Computed values

bare TiN(100) versus amorphous Si3N4 with 4.3 NH2 and 4.3 NH per nm², initial uptake of (2,4-dimethylpentadienyl)(ethylcyclopentadienyl)ruthenium after the inhibitor trimethoxy(propyl)silane (100 Pa; a layer with a one-molecule gap in each cell wherever it stays), precursor at 10 Pa / transition-state theory on rev-vdW-DF2//r2SCAN+rVV10 (no better than guessing on published processes) (remark: this method missed its lab check on sticking probabilities; first steps on ideal surfaces, not a film's selectivity; one patch of a glass that a learned potential made; the limits are for a further step that takes 1 s or no time; the slab has a lower form; this approach missed its lab check on selectivity) / log₁₀ of uptake rate on TiN(100) over Si3N4 (lower limit, 150 °C): 0.1 / log₁₀ of uptake rate on TiN(100) over Si3N4 (lower limit, 250 °C): 3.3 / log₁₀ of uptake rate on TiN(100) over Si3N4 (lower limit, 350 °C): 1.1 / upper end of the estimated range of log10 of the TiN(100)-to-Si3N4 uptake rate ratio at 150 °C: 10.7 / upper end of the estimated range of log10 of the TiN(100)-to-Si3N4 uptake rate ratio at 250 °C: 7.4 / upper end of the estimated range of log10 of the TiN(100)-to-Si3N4 uptake rate ratio at 350 °C: 5.2